Simulation summary

r²SCAN+U run on La4Ni2HfTiO12 (space group P-1) finished: lowest optical phonon frequency = -139 cm⁻¹
r²SCAN+rVV10 run on Al₂GaZn(210) surface (space group P4/mmm) finished: surface energy per unit area = 0.99 J m⁻²
DFT (r2SCAN) run on Ga4SnO8 (space group C2/m) finished: r2SCAN phonon thermal conductivity in the a direction at 300 K from Boltzmann transport theory = 8.95 W/(m·K), κ_L along b at 300 K (r2SCAN, phonon BTE) = 20.32 W/(m·K), phonon thermal conductivity along the c axis at 300 K from r2SCAN Boltzmann transport calculations = 12.03 W/(m·K), κ-weighted median phonon MFP (r2SCAN, BTE, 300 K) = 56.4 nm, isotopically pure average lattice thermal conductivity at 300 K (r2SCAN, BTE) = 13.99 W/(m·K), τ_4ph⁻¹/τ_tot⁻¹ for heat-carrying modes (r2SCAN-BTE, T = 300 K) = 5.0 %
PET-OMAD, anharmonic (SCPH), static frequency at 300 K, on a structure that the potential relaxed and DFT didn't run on Cd₃Mg₅Cu₂Cl₁₈ (space group P321), temperature: 300 finished: static SCPH frequency of the lowest zone-center optical mode at 300 K using an MLIP = -264 cm⁻¹
DFT (r2SCAN) run on V₃Cu₄Li₅S₁₂(010) surface (space group P222) finished: ionization potential = 5.21 eV
r²SCAN+rVV10 run on SnGeSeS (space group R3m) finished: E_form = -0.33 eV per atom
hybrid DFT (HSE06) run on Al₂PbO₅ (space group Cmcm) finished: average volume per atom = 11.5 Å^3/atom
DFT (r2SCAN) run on Zn₂SiS₂(152) surface (space group Imm2) finished: surface energy per unit area = 0.68 J m⁻²
hybrid DFT (HSE06) run on Ga₄NaN₄H (space group P3m1) finished: calculated band gap = 2.34 eV
DFT (r2SCAN) run on CaPt4Sn12 (space group Im-3) finished: average volume per atom = 25.0 Å^3/atom
DFT (r2SCAN) run on FeWGe (space group F-43m) finished: bulk modulus K = 235 GPa
DFT (r2SCAN) run on half-Heusler CaLiP finished: E_form = -1.11 eV per atom